When Ag substituting for In in Y3Rh3In2 [P63/mcm] (1 in 8) is calculated with r²SCAN+D3(BJ), the average DOS within approximately ±0.4 eV of the Fermi level is 0.612 states/eV per atom.
When TaFe4Rh [F-43m, cubic] is calculated with v2-sregTM, the net spin magnetic moment per cell is 28.96 Bohr magnetons and the largest local spin magnetic moment μ_spin is 1.813 Bohr magnetons.
We ran SevenNet-0 (machine-learned potential) on the Ta4C2SbAs(11-20) surface [P-6m2, hexagonal] (8.3 Å thick film) and found that its surface energy is 1.6 J m-2.
When antimony substituting for phosphorus (4-fold site) in Ca2Pt7GaP3 [F222, orthorhombic] (1 in every 12 substituted) is calculated with r2SCAN meta-GGA, the average DOS within approximately ±0.4 eV of the Fermi level is 0.329 states/eV per atom.
We ran HSE06 hybrid DFT on a neutral silver-site vacancy (site 1 of 2) in silver antimony telluride [P-3m1, trigonal] (36-atom host supercell) and found that its average DOS within approximately ±0.4 eV of the Fermi level is 0.432 states/eV per atom.
We ran vdW-DF3-opt1 on Cs6Na2Pb7Sb [P1, triclinic] (dopants close together) (remark: doubtful: it includes the strain energy of another functional's geometry) and found that its E(pair) − E(isolated defects) is -0.018 eV.
When iron substituting for manganese in W2MnB2 [P4/mbm, tetragonal] (1 in every 6 substituted) is calculated with r2SCAN meta-GGA (remark: not the ground state), the a is 5.793 Å, the c is 3.153 Å, the ⟨d⟩ from the doped site to its 4 NNs is 2.344 Å and the ΔV_atom/V_atom is -0.438 %.
When the cesium magnesium bromide(10-10) surface [P63/mmc, hexagonal] (13.1 Å thick film) is calculated with MS-PBEl, the calculated lowest direct band-gap energy E_dir is 4.870 eV.